Crystal; System; Functional; Remark; Base-10 logarithm of the limiting high-pressure rate constant k_∞ in cm³ molecule⁻¹ s⁻¹ at 100 °C; Base-10 logarithm of the limiting high-pressure rate constant k_∞ in cm³ molecule⁻¹ s⁻¹ at 200 °C; Base-10 logarithm of the limiting high-pressure rate constant k_∞ in cm³ molecule⁻¹ s⁻¹ at 300 °C; Base-10 logarithm of the limiting high-pressure rate constant k_∞ in cm³ molecule⁻¹ s⁻¹ at 400 °C
the gas-phase protolysis Pt(CH3)2(cod) + CH3CH(CH3)OH → Pt(CH3CH(CH3)O)(CH3)(cod) + CH4; cod: 1,5-cyclooctadiene; transition-state theory with Eckart tunneling on PW6B95-D3(BJ)//ωB97X-D3(BJ); the same calculation in ωB97M-V missed its lab check on rates; -33.1; -29.7; -27.4; -25.7
homogeneous gas-phase protolytic reaction between AlH(CH3)2 and CH3CH2OH producing AlH(CH3CH2O)(CH3) and CH4; -; transition-state theory with Eckart tunneling on CCSD(T)//ωB97X-D3(BJ); "the same calculation in ωB97M-V missed its lab check on rates; overstated, as the saddle lies below the reactants"; -12.6; -13.1; -13.4; -13.5
homogeneous gas-phase protolytic reaction between In(CH3)3 and H2O2 producing In(CH3)2(OOH) and CH4; -; transition-state theory with Eckart tunneling on PW6B95-D3(BJ)//ωB97X-D3(BJ); the same calculation in ωB97M-V missed its lab check on rates; -18.4; -17.5; -16.9; -16.4